crystal & space group & case & method & remark & result \\
\hline
beta-Si3N4 & P63/m & C on N's site next to C on Si's site, charge +1, on the N site with 3 Si at 1.73 Å, atom: C with 3 N at 1.50 to 1.55 Å and 1 C at 1.68 Å, part of the defect & r²SCAN & - & QTAIM atomic charge of C in the ground state 0.96 e \\
am-Ga2O3 & - & Ga atom (neighbours O at 1.84, 1.87, 1.87 and 1.89 Å; nearest metal Ga at 3.09 Å; 4.93 Å from the defect) at an O vacancy holding one H (charge 0; as H on metal; the missing O was bonded to 3 Ga; nearest metals Ga at 1.9 Å, Ga at 2.0 Å, Ga at 3.0 Å, Ga at 3.0 Å and Ga at 3.0 Å) & HSE06 on r2SCAN geometries & not checked against measurements; a learned potential made the glass; this method's Ga and In couplings were 30 to 70% too small in two measured radicals; the isotropic part lacks core polarization; this form is never the stable one in HSE06 & ⁶⁹Ga isotropic hyperfine coupling constant 154 MHz; gallium-69 principal hyperfine value of least magnitude 150 MHz; gallium-69 principal hyperfine parameter A of intermediate magnitude 150 MHz; ⁶⁹Ga HFC tensor principal value of greatest magnitude 162 MHz \\
wurtzite ZnO & P63mc & N on O's site & r²SCAN & - & Bader charge on N for defect charge state q = +1 -1.19 e; Bader charge on N for defect charge state q = 0 -1.30 e; Bader charge on N for defect charge state q = -1 -1.54 e \\
a shorted capacitor of polar (Pca21) Hf0.5Zr0.5O2 (001) between Co-ended CoSi2(001) electrodes & - & 8 cation planes thick, ordered alloy, fluorite-type CoSi2 strained to fit the film, abrupt single-domain model, polarization counted from cubic fluorite, polarized from bottom to top, with one O vacancy in the outermost layer at the bottom interface, one per 53 Å², neutral cell, planes counted from the interface that the polarization points away from & r2SCAN+rVV10 & not checked against measurements; the electrode is strained by up to 5.1% & layer-projected DOS at the Fermi energy, cation layer 1 0.059 per eV per cation; layer-projected DOS at the Fermi energy, cation layer 2 0.0038 per eV per cation; layer-projected DOS at the Fermi energy, cation layer 3 0.00038 per eV per cation; layer-projected DOS at the Fermi energy, cation layer 4 2.8e-05 per eV per cation; layer-projected DOS at the Fermi energy, cation layer 5 3.4e-05 per eV per cation; layer-projected DOS at the Fermi energy, cation layer 6 0.00047 per eV per cation \\
B20 CoSi & P213, no. 198 & cobalt-on-silicon antisite defect & RPBE & not checked against measurements & lowest principal value of the force dipole tensor (positive when it dilates the crystal) 0.7 eV; intermediate eigenvalue of the elastic dipole tensor (positive for lattice expansion) 0.7 eV; largest principal value of the elastic dipole tensor (positive for lattice expansion) 5.8 eV \\
dissociation of adsorbed cyclo[CH(O)CH2CH2CHCHCH] into cyclo[CH(O)CH2CHCHCHCH]* and H* on Ru(10-15) & - & - & r2SCAN+rVV10//rev-vdW-DF2 & not checked against measurements & reaction energy E_rxn, non-interacting separate adsorbates -0.59 eV \\
NbN & P-6m2, no. 187 & vacancy-mediated migration of aluminum, occupying the Nb lattice site, associated with a missing Nb atom & r²SCAN & - & Al magnetic moment at the saddle point 0.0 μ_B; relaxation volume ΔV_rel at the transition state -4.0 Å³; minimum Al-N distance at the transition state 2.09 Å; minimum Al-Nb distance at the transition state 2.70 Å \\
an isolated pair of neutral Li and Sb atoms & - & lowest electronic state found, head-on collision, by centre-of-mass energy & scalar-relativistic r2SCAN & not checked against measurements & r_min(E = 1000 eV) 0.3345 Å; r_min(E = 3000 eV) 0.202 Å \\